First-principles data

amorphous SiO2 with 1.4 free OH per nm², reaction Si* + SnCl4(g) → [1 Sn in Si's place]* + SiCl4(g) at a top Si atom (originally bonded to 4 O), 1.45 nm² cell / ωB97M-V//r²SCAN+rVV10 (remark: not checked against measurements; another Si also takes a fifth neighbour, which the equation doesn't show; one patch of a glass that a learned potential made; the site is in a strained three-membered ring; the surface is metastable, as it has a lower form) / reaction energy of the conversion: 2.39 eV